DFT results

We ran r2SCAN+rVV10 shifted to the HSE06 gap on the rubidium silver zirconium chloride RbAgZrCl6 [P-31c] and found that its refractive index at 589 nm (across c) is 1.80 and its refractive index at 589 nm (along c) is 1.76.
We ran DFT-r2SCAN on RhCuGa2 [I-4m2] and found that its shear modulus is 55.6 GPa, its Young's modulus is 150 GPa, its Poisson ratio is 0.35, its density is 9.45 g/cm³, its hydrostatic bulk modulus is 164 GPa and its universal anisotropy index is 2.8.
We ran r2SCAN+rVV10 on Gd1 Na1 Po2 [R-3m] and found that its mean electron mass is 0.60 m_e.
We ran DFT-r2SCAN on intermetallic Sr2Au4InSn3 [P-4m2] and found that its volume is 25 Å³/atom.
When Ba3Bi4O12 [Im-3m] is calculated with DFT-r2SCAN, the interband ε2 (3 eV) is 2.0 and the interband ε2 (5 eV) is 3.7.
We ran DFT-r2SCAN on intermetallic TiPd14Ag [P4/mmm] and found that its interband ε2 (3 eV) is 12 and its interband ε2 (5 eV) is 5.3.
We ran r2SCAN+rVV10 on the rubidium silver bismuth bromide RbAg2BiBr6 [R3] and found that its mean electron mass is 0.80 m_e.
When Cu2 Hg1 S2 Sn1 Te2 [C2] is calculated with r2SCAN+rVV10, the field gradient Vzz (Cu) is -2.77 ×10²¹ V/m², the field gradient's asymmetry (Cu) is 0.57, the quadrupole coupling size (Cu) is 14.7 MHz, the highest NQR line (Cu) is 7.76 MHz, the field gradient Vzz (Sn) is -4.04 ×10²¹ V/m² and the field gradient's asymmetry (Sn) is 0.16.